First-principles data

Crystal & Case & Functional & Remark & Thermodynamic charge transition level ε(+1/0) referenced to the Si0.75Ge0.25 valence band maximum [eV] \\
\hline
As on Si's site near the interface of SiO2 on Si0.75Ge0.25(001) strained to Si & 4-coordinated site (all O) in amorphous SiO2, 1.2 Å away from interface 1 & r2SCAN & one site in one model; includes a wider rearrangement of the stack; the same calculation in HSE06 missed its lab check & 0.06 \\